Calculated properties

HSE06 predicts that Ca on Al's site next to Hf on Al's site in alpha-Al2O3 (R-3c) (charge +1, spin 1/2, about C1 symmetry, nucleus: Al with 6 O at 1.79 to 2.18 Å, 2.18 Å from the atom with the most spin) (remark: the isotropic part lacks core polarization) has a principal ²⁷Al hyperfine coupling of smallest magnitude of -21.9 MHz, an intermediate-magnitude principal component of A(²⁷Al) of -23.2 MHz and a principal ²⁷Al hyperfine coupling of largest magnitude of -23.7 MHz.

HSE06 gives Tc_{Al} in wurtzite aluminum nitride (P6₃mc) (charge +1, spin 1/2, about Cs symmetry, nucleus: Al with 4 N at 1.86 to 1.92 Å, 3.14 Å from the atom with the most spin, mean of 2 alike) (remark: the isotropic part lacks core polarization) a principal ²⁷Al hyperfine coupling of smallest magnitude of 5.07 MHz, an intermediate-magnitude principal component of A(²⁷Al) of 5.56 MHz and a principal ²⁷Al hyperfine coupling of largest magnitude of 8.76 MHz.